- freestanding HfO2 membrane with (001) faces and 6 cation layers, derived from the polar oIII polymorph (Pca2_1), polar c axis, 1×2 supercell, 2 OH⁻ adsorbed on the positive surface and as many H⁺ on the negative, 1 Mg substituting for Hf and 1 O vacancy, all per 52 Å² cell, dopants in the central layers: r²SCAN on r²SCAN+rVV10 geometries (remark: not checked against measurements; the doped film is only metastable; includes a lasting rearrangement of the host; includes a rearrangement of a face) Mg incorporation energy from rock salt MgO with monoclinic HfO2 formed 0.370 eV per Mg